| Formula | Symmetry | Method | Calculated band gap [eV] |
|---|---|---|---|
| AlN₂Sc | Pmc2₁ | PBEsol | 1.61 |